We ran optB88-vdW on rev-vdW-DF2 geometries on an ordered monolayer of the amine C18H39N (R-NH2 → RNH2*, R = octadecyl) on Ti(0001) (clean surface) (5.39 × 10¹⁴ molecules/cm², 2 per cell) (remark: not checked against measurements; r2SCAN+rVV10's magnetism here may be an artefact; without spin, though the layer may be magnetic) and found that its grafting energy per molecule from the vapour onto the ungrafted surface (favourable when negative) is -3.09 eV.
We ran rev-vdW-DF2 on an ordered monolayer of the sulfonic acid C8H18O3S (R-SO3H → RSO3* + ½ H2, R = octyl) on Ir(111) (clean surface) (5.24 × 10¹⁴ molecules/cm², 1 per cell) (remark: not checked against measurements; a thicker slab probably binds a little more strongly) and found that its grafting energy per molecule from the vapour onto the ungrafted surface (favourable when negative) is -1.38 eV and its area-normalized reaction energy with respect to the uncoated substrate and the vapor (negative values favorable) is -7.2 eV/nm².
We ran r2SCAN+rVV10 on rev-vdW-DF2 geometries on an ordered monolayer of the thiol C7H8S (R-SH → RS* + ½ H2, R = benzyl) on bare Al(111) (4.15 molecules per nm², 2 per cell) (remark: not checked against measurements; a thicker slab binds a little more weakly) and found that its grafting energy per molecule from the vapour onto the ungrafted surface (favourable when negative) is -1.53 eV.
We ran rev-vdW-DF2 on an ordered monolayer of the alcohol C10H5F17O (R-OH → RO* + H*, R = 1H,1H,2H,2H-perfluorodecyl, H* on a surface anion) on anatase-type TiO₂ with a clean exposed (101) plane (3.45 × 10¹⁴ molecules/cm², 2 per cell) (remark: not checked against measurements; protons moved, so the layer isn't quite the equation's product) and found that its grafting energy per molecule from the vapour onto the ungrafted surface (favourable when negative) is -1.61 eV and its area-normalized reaction energy with respect to the uncoated substrate and the vapor (negative values favorable) is -5.6 eV/nm².
When an ordered monolayer of the carboxylic acid C9H18O2 (R-COOH → RCOO* + H*, R = octyl, H* on a surface anion) on bare AlN(10-10) (2.59 molecules per nm², 2 per cell) is calculated with r2SCAN+rVV10 on rev-vdW-DF2 geometries (remark: not checked against measurements), the grafting energy per molecule from the vapour onto the ungrafted surface (favourable when negative) is -5.35 eV.
We ran r2SCAN+rVV10 on rev-vdW-DF2 geometries on an ordered monolayer of the phosphonic acid C6H6F9O3P (R-PO(OH)2 → RPO3H* + H*, R = 1H,1H,2H,2H-perfluorohexyl, H* on a surface anion) on (001) face of bare monoclinic HfO₂ (2.53 × 10¹⁴ molecules/cm², 2 per cell) (remark: not checked against measurements; the surface may rebuild to a lower form; protons moved, so the layer isn't quite the equation's product; includes a rearrangement of the surface) and found that its grafting energy per molecule from the vapour onto the ungrafted surface (favourable when negative) is -4.84 eV.
We ran rev-vdW-DF2 on an ordered monolayer of the carboxylic acid C11H5F17O2 (R-COOH → RCOO* + ½ H2, R = 1H,1H,2H,2H-perfluorodecyl) on bare CoSi2(111), ending in a Si-Co-Si trilayer (3.28 × 10¹⁴ molecules/cm², 2 per cell) (remark: not checked against measurements) and found that its grafting energy per molecule from the vapour onto the ungrafted surface (favourable when negative) is -1.70 eV, its area-normalized reaction energy with respect to the uncoated substrate and the vapor (negative values favorable) is -5.6 eV/nm² and its surface work function prior to functionalisation is 5.32 eV.
We ran r2SCAN+rVV10 on rev-vdW-DF2 geometries on an ordered monolayer of the alkyne C8H6 (R-C≡CH → RCC* + ½ H2, R = phenyl) on Pt(111) (clean surface) (4.28 × 10¹⁴ molecules/cm², 2 per cell) (remark: not checked against measurements) and found that its grafting energy per molecule from the vapour onto the ungrafted surface (favourable when negative) is -1.91 eV and its surface work function prior to functionalisation is 5.83 eV.
We ran optB88-vdW on rev-vdW-DF2 geometries on an ordered monolayer of the phosphonic acid C10H6F17O3P (R-PO(OH)2 → RPO3* + H2, R = 1H,1H,2H,2H-perfluorodecyl) on bare NiAl(110) (2.89 molecules per nm², 1 per cell) (remark: not checked against measurements) and found that its grafting energy per molecule from the vapour onto the ungrafted surface (favourable when negative) is -3.55 eV.
When an ordered monolayer of the aminosilane C15H36N2Si (O-H* + R-SiMe2(NMe2) → O-SiMe2R* + HNMe2, R = 11-aminoundecyl) on β-Si3N4(0001) with 6.0 OH and 6.0 NH per nm² (2 molecules per nm², 1 per cell) is calculated with rev-vdW-DF2 (remark: not checked against measurements; the uncoated surface has a lower, rebuilt form), the grafting energy per molecule from the vapour onto the ungrafted surface (favourable when negative) is -1.63 eV and the area-normalized reaction energy with respect to the uncoated substrate and the vapor (negative values favorable) is -3.3 eV/nm².
When an ordered monolayer of C6H6O (R-OH → RO* + ½ H2, R = phenyl) on Ta(110) (clean surface) (3.72 × 10¹⁴ molecules/cm², 2 per cell) is calculated with optB88-vdW on rev-vdW-DF2 geometries (remark: not checked against measurements; a ring has leant over, and binds through its carbons), the grafting energy per molecule from the vapour onto the ungrafted surface (favourable when negative) is -2.81 eV.
We ran BEEF-vdW on rev-vdW-DF2 geometries on an ordered monolayer of the carboxylic acid C11H5F17O2 (R-COOH → RCOO* + ½ H2, R = 1H,1H,2H,2H-perfluorodecyl) on Ni(111) (clean surface) (2.75 × 10¹⁴ molecules/cm², 1 per cell) (remark: not checked against measurements) and found that its grafting energy per molecule from the vapour onto the ungrafted surface (favourable when negative) is -1.37 eV and its surface work function prior to functionalisation is 5.28 eV.